First-principles data

Compound  System  Method  Result
supported Pt_6 cluster on bare NiAl(110)  lowest flat-lying form  r2SCAN+rVV10  minimum Pt–Pt distance within the cluster 2.67 angstrom; closest contact with a surface Al atom 2.41 angstrom; Q$_{Bader}$ of the cluster -5.68 e; total Hirshfeld spin moment of the cluster 0.0 μ_B; metal–support adhesion energy of the whole cluster, with the free cluster held in its adsorbed shape (positive if bound) 20.35 eV
a 3-atom Pt cluster on monolayer MoTe2  lowest flat-lying form  r2SCAN+rVV10  minimum Pt–Pt distance within the cluster 2.76 angstrom; closest contact with a surface Te atom 2.52 angstrom; Q$_{Bader}$ of the cluster -1.13 e; total Hirshfeld spin moment of the cluster 0.0 μ_B; metal–support adhesion energy of the whole cluster, with the free cluster held in its adsorbed shape (positive if bound) 5.71 eV